DFT results

- Ba4Si3GeO12 (P1): PBEsol conduction-band effective mass 0.48 m0
- Cd2SrF6 (P-31m): vdW-DF-cx conduction-band effective mass 0.54 m0
- KCaI2Br (Cmcm): optB88-vdW conduction-band effective mass 0.68 m0
- SrGeP2 (I-42d): LDA conduction-band effective mass 0.38 m0
- Sc2Se3 (R-3): r²SCAN conduction-band effective mass 1.09 m0
- K3TaS2Se2 (Fmm2): r²SCAN conduction-band effective mass 1.15 m0
- BiTeSe (C2/m): r²SCAN (remark: doubtful) conduction-band effective mass 0.19 m0
- HgCuLiSiS4 (I-4): r²SCAN conduction-band effective mass 0.24 m0
- Sc2InAlN4 (P2/m): N12 conduction-band effective mass 0.50 m0
- GaAg2LaS4 (I-4): PBEsol conduction-band effective mass 0.33 m0
- V2CuLiMg2O8 (Amm2): r²SCAN conduction-band effective mass 3.79 m0
- InAl2YO6 (R-3): PBEsol conduction-band effective mass 0.38 m0
- GaRb4I5 (I4): SCAN conduction-band effective mass 0.65 m0
- In2GaLaO6 (R-3): optPBE-vdW conduction-band effective mass 0.35 m0
- In2Ba2O5 (C2/m): AM05 conduction-band effective mass 0.30 m0
- BAl2P2As (I-4m2): r²SCAN conduction-band effective mass 0.34 m0